formula & system & theory & remark & ¹⁷O NMR quadrupolar coupling parameter C_Q [MHz] & η$_{Q}$ \\
\hline
amorphous In-Zn oxide (In:Zn = 5:1) & O atom (bonded to 4 In; 3.08 Å from the defect) at an O vacancy (charge +2; the missing O was bonded to 4 In and 1 Zn; nearest metals Zn at 2.2 Å, In at 2.5 Å, In at 2.6 Å, In at 2.7 Å and In at 2.8 Å) & r²SCAN & such values missed their lab check; a learned potential made the glass & -1.42 & 0.80 \\